Simulation summary

When a (110)-cut slab of Ta (around 9 Å in thickness) is calculated with DFT (PBE), the calculated band gap is 0.0 eV.